Computed values

- TaC/HfO₂ (2.3 nm)/SiO₂ (0.5 nm) with 3 N in the oxygen plane and 3 Ru in the contact plane: PBE threshold voltage (Vt) 0.281 V, log₁₀ of the gate dielectric leakage -4.90 A/cm², EWF 4.48 eV, work of separation W_sep 5.46 J/m2
- Tb2Mo2C3 (C2/m), (31-1) surface: RPBE hydrogen adsorption energy calculated with the RPBE functional -0.88 eV, nitrogen adsorption energy calculated with the RPBE functional -0.95 eV, RPBE adsorption energy difference E_ads(H) − E_ads(N) 0.07 eV
- tetragonal VW₆Mo₂As (P4/nmm, No. 129): DFT-r2SCAN net magnetization 0.00 Bohr magnetons per atom
- pyroxene-type BiGaO₃: DFT-HSE06 theoretical E_g 3.11 eV
- cubic Pt₂Al (Fm3̄m, No. 225), (110) surface: DFT-PBE workfunction 5.00 eV
- rhombohedral La₂ZnNiO₆ (R3̄, No. 148): r²SCAN+U density 7.19 g/cm3, E_compound − E_competing phases 2 meV per atom
- tetragonal HfZrSn (I4/mmm, No. 139): DFT-r2SCAN density 9.53 g/cm3, cohesion energy 5.55 eV per atom
- hexagonal Ba₅Bi₃ (P6₃/mcm, No. 193): DFT-PBE net magnetization 0.12 Bohr magnetons per atom
- coldwellite (Pd₃Ag₂S), (100) surface: DFT-r2SCAN H₂ adsorption energy ΔE_ads in the molecular state from r2SCAN -0.61 eV
- SnO doped to 10^19.05 cm⁻³ with sodium and grown at 545 °C with the anion chemical potential a fraction 1 of the way from the anion-poor to the anion-rich limit: HSE (33% exact exchange) acceptor ionization energy E_A 0.0606 eV
- wurtzite aluminum antimonide: DFT-r2SCAN net magnetization 0.00 Bohr magnetons per atom
- orthorhombic CaLaPdGa (Amm2, No. 38): DFT-r2SCAN net magnetization 0.00 Bohr magnetons per atom